Computed values

## HfZrO4 (HZO) (space group Pc, #7), Sc replacing Hf, total magnetic moment 1 μB for q = 0 and 0 μB for q = -1
DFT-HSE06 results
remark: the same atoms are lower as another defect; the host also self-traps holes; from an extrapolated curve; such barriers missed their lab check, and real ones can be far lower
E_b,p (classical, CC diagram, q = -1 before capture): 0.03 eV
nonradiative hole capture barrier in the Marcus approximation, charge state -1 before capture: 0.04 eV

## β-gallium(III) oxide, Ta replacing Ga, Ga site with O coordination number 6 and average bond distance 2.00 Å, supercell moment 0 μB for charge +2, 1 μB for charge +1
DFT-HSE06 results
remark: the host also self-traps holes; such barriers missed their lab check, and real ones can be far lower
E_b,p (classical, CC diagram, q = +1 before capture): 2.07 eV